At the r²SCAN on HSE06 geometries level, O on N's site next to Si on Al's site in wurtzite AlN (P63mc) (charge -1, spin 1/2, about Cs symmetry, nucleus: Al with 4 N at 1.87 to 1.91 Å, 5.13 Å from the atom with the most spin, mean of 2 alike) shows a quadrupole coupling eQVzz/h of ²⁷Al of 3.19 MHz and a net spin on the atom (in its Voronoi cell) of 0.006 electrons.
According to DD-PBE0 on HSE06 geometries, a manganese-on-aluminum substitution in α-Al2O3 (#167) (charge +1, spin 3/2, about C3 symmetry, nucleus: Al with 6 O at 1.83 to 2.02 Å, 2.66 Å from the atom with the most spin) has a quadrupole coupling eQVzz/h of ²⁷Al of 4.71 MHz and a net spin on the atom (in its Voronoi cell) of 0.002 electrons.